Computed values

With r2SCAN, we obtain for LiY3Rh2 (space group P-3m1) an optical absorption per unit volume of a small spherical particle in water between 400 and 700 nm of 22 μm²/μm³ and an optical absorption per unit volume of a small spherical particle in water between 700 and 1350 nm of 7.0 μm²/μm³.
With r2SCAN, we obtain for Sc2HfPd3 (space group Cmmm) a theoretical density of 8.96 g/cm3.
With r2SCAN+rVV10, we obtain for C6O3N6 (space group P2_1) an effective electron mass along a* of 1.9 m_0, an electron effective mass along the c axis of 3.7 m_0 and an electron effective mass along b of 5.9 m_0.
Calculations on FeCo3 (space group Pm-3m) with r2SCAN yield a dip position in the reflection spectrum of 400 nm and a reflectance at the dip of 51 %.
Calculations on Na2Mo2O5(SeO3)2 (space group C2/c) with r2SCAN shifted to the HSE06 gap yield a b-axis refractive index at 589 nm of 2.01, a refractive index at 589 nm for light polarized almost perpendicular to the bc plane of 2.08 and a RI at 589 nm (5° from the c axis) of 2.20.
Calculations on Y4Rh3Ga (space group Pmm2) with r2SCAN yield a minimum Rh–Ga interatomic distance of 2.59 Å and a minimum Y–Rh interatomic distance of 2.80 Å.
Calculations on TiMoCo6 (space group Pmm2) with r2SCAN yield a cell volume per atom of 11.9 Å³/atom.
Calculations on C5H9Br4FeN2 (space group P21) with r2SCAN+rVV10 shifted to the HSE06 gap yield a refractive index in the long-wavelength limit of 1.79, a clamped-ion dielectric permittivity ε(∞) of 3.21, an index of refraction n for 589 nm light of 1.86, an optical anisotropy Δn in the long-wavelength limit of 0.034, a Δn at 589 nm of 0.034 and an Abbe number of 12.
Calculations on Na2PdF4 (space group P21/c) with r2SCAN yield an average Bader volume per Na atom of 8.1 Å^3, an average Bader volume per Pd atom of 17.5 Å^3 and an average Bader volume per F atom of 15.1 Å^3.
With r2SCAN+U, we obtain for SrSnVO5 (space group C2/c) an electron effective mass along b of 2.1 m_0 and an electron m* (∥ a) of 5.0 m_0.
With r2SCAN, we obtain for NbNiGe (space group I4/mmm) a Ge 4p orbital occupancy per atom of 3.0 and a germanium 4p band centre (filled states only, Fermi level at zero) of -4.15 eV.
With r2SCAN+U, we obtain for FeGaTeO6 (space group P-31c) a mean Bader charge on iron atoms of 2.03 e, a mean Bader charge on gallium atoms of 2.02 e, a mean Bader charge on tellurium atoms of 3.44 e and a mean Bader charge on oxygen atoms of -1.25 e.
With r2SCAN+rVV10, we obtain for Ca3ZnP (space group Pnma) an electric field gradient (EFG) Vzz at zinc nuclei of -1.73 ×10²¹ V/m², a (Vxx − Vyy)/Vzz at the Zn site of 0.83, an absolute value of the nuclear quadrupole coupling constant of zinc of 5.10 MHz, a highest ν_NQR(Zn) of 1.39 MHz, an electric field gradient (EFG) Vzz at phosphorus nuclei of -1.40 ×10²¹ V/m² and a (Vxx − Vyy)/Vzz at the P site of 0.40.
Calculations on Zr3CoIr2Al3 (space group P-62m) with r2SCAN yield a Zr 4d orbital occupancy per atom of 3.0, a zirconium 4d band centre (filled states only, Fermi level at zero) of -2.69 eV, a Co 3d orbital occupancy per atom of 8.0, a cobalt 3d band centre (filled states only, Fermi level at zero) of -1.65 eV, an Ir 5d orbital occupancy per atom of 8.0 and an iridium 5d band centre (filled states only, Fermi level at zero) of -3.23 eV.
Calculations on Sc4OsCl4 (space group C2/c) with r2SCAN shifted to the HSE06 gap yield a refractive index in the long-wavelength limit of 2.88, a clamped-ion dielectric permittivity ε(∞) of 8.29, an index of refraction n for 589 nm light of 3.86, an optical anisotropy Δn in the long-wavelength limit of 0.114, a Δn at 589 nm of 0.887 and a photon energy hν at the 1 per micron onset of direct absorption of 1.59 eV.
Calculations on K3NdAs2S8 (space group C2/c) with r2SCAN+rVV10 yield a conduction-band effective mass of 0.98 m_0.
Calculations on Hf3Pd2Cu (space group P4/mmm) with r2SCAN yield a L* (CIELAB colour) of 81, an a* of 0.00, a CIELAB b* (+ yellow, − blue) of 23 and a CIELAB chroma C* of 23.
Calculations on Pr2Fe2O3S2 (space group I4/mmm) with r2SCAN yield an n-type DOS effective mass of 15 m_0, a NC (300 K) of 1.4e+21 per cm³, an energy difference from the first conduction band to the next with the same spin of 0.54 eV, a hole eff. mass of 5.7 m_0, a valence-band density-of-states effective mass of 7.0 m_0 and a Nv at 300 K of 4.6e+20 per cm³.
With r2SCAN, we obtain for La6Ir3Pd (space group P2_1/m) a 5d-projected local density of states at the Fermi level per eV per lanthanum atom of 0.67, a 4f-projected local density of states at the Fermi level per eV per lanthanum atom of 0.063, a 5d-projected local density of states at the Fermi level per eV per iridium atom of 0.11 and a 4d-projected local density of states at the Fermi level per eV per palladium atom of 0.11.
Calculations on NiIr3Sb8 (space group P2/m) with r2SCAN yield a real dielectric function ε1(633 nm) of 12 and an optical dielectric constant (imaginary part, 633 nm) of 16.
Calculations on RhPt2B (space group Cm) with r2SCAN yield a minimum Rh–B interatomic distance of 2.10 Å and a minimum Pt–B interatomic distance of 2.16 Å.
With r2SCAN, we obtain for Cu2CdSiTe2S2 (space group Fmm2) an electric field gradient (EFG) Vzz at silicon nuclei of -0.092 ×10²¹ V/m², a (Vxx − Vyy)/Vzz at the Si site of 0.33, an electric field gradient (EFG) Vzz at tellurium nuclei of 36.9 ×10²¹ V/m², a (Vxx − Vyy)/Vzz at the Te site of 0.79, an electric field gradient (EFG) Vzz at sulfur nuclei of 10.1 ×10²¹ V/m² and a (Vxx − Vyy)/Vzz at the S site of 0.32.
Calculations on Ca2ZrO4 (space group Pbam) with r2SCAN yield a stiffness coefficient c44 of 89.7 GPa, a stiffness coefficient c55 of 49.7 GPa and a stiffness coefficient c66 of 78.8 GPa.
With r2SCAN, we obtain for La2NiZn7 (space group P-4m2) an electric field gradient (EFG) Vzz at lanthanum nuclei of -4.71 ×10²¹ V/m², a (Vxx − Vyy)/Vzz at the La site of 0.67, an absolute value of the nuclear quadrupole coupling constant of lanthanum of 23.5 MHz, a highest ν_NQR(La) of 4.78 MHz, an electric field gradient (EFG) Vzz at nickel nuclei of 3.74 ×10²¹ V/m² and a (Vxx − Vyy)/Vzz at the Ni site of 0.00.